When lanthanum silver nitride (La$_{4}$Ag$_{2}$N) in C2/m is calculated with DFT-r2SCAN, the volume magnetization μ$_{0M}$ is 0.058 T and the spin polarization at the Fermi level is -15 %.
When intermetallic La$_{4}$Ir in Cmce is calculated with DFT-r2SCAN, the volume magnetization μ$_{0M}$ is 0.045 T and the spin polarization at the Fermi level is 22 %.
We ran r2SCAN+U+rVV10 on CsMnInCl6 in P312 and found that its volume magnetization μ$_{0M}$ is 0.20 T.
We ran r2SCAN+U on Fe$_{10}$O$_{11}$F$_{9}$ in Pm and found that its volume magnetization μ$_{0M}$ is 0.036 T.
When Ti6Co7 in R-3m is calculated with DFT-r2SCAN, the volume magnetization μ$_{0M}$ is 0.40 T and the spin polarization at the Fermi level is -10 %.
When NiTi$_{2}$(PO$_{4}$)$_{3}$ in R$\bar{3}$c is calculated with r2SCAN+U, the volume magnetization μ$_{0M}$ is 0.16 T.
When Rb2YUS4 in P2/m is calculated with r2SCAN+rVV10, the volume magnetization μ$_{0M}$ is 0.16 T and the spin polarization at the Fermi level is 100 %.
We ran r2SCAN+U on lithium barium molybdenum oxide (LiBa$_{3}$Mo$_{2}$O$_{9}$) in P$\bar{3}$m1 and found that its volume magnetization μ$_{0M}$ is 0.058 T and its spin polarization at the Fermi level is 100 %.
We ran r2SCAN+U on Pu2Br3Cl in C2/m and found that its volume magnetization μ$_{0M}$ is 0.69 T.
We ran r2SCAN+U on nickel iron protactinium oxide (Ni$_{2}$FePaO$_{6}$) in R3 and found that its volume magnetization μ$_{0M}$ is 0.51 T.
We ran DFT-r2SCAN on ZrTiCu2 in P4/mmm and found that its volume magnetization μ$_{0M}$ is 0.31 T and its spin polarization at the Fermi level is 7 %.
When chromium titanium sulfide (CrTiS$_{3}$) in R$\bar{3}$ is calculated with DFT-r2SCAN, the volume magnetization μ$_{0M}$ is 0.53 T and the spin polarization at the Fermi level is 100 %.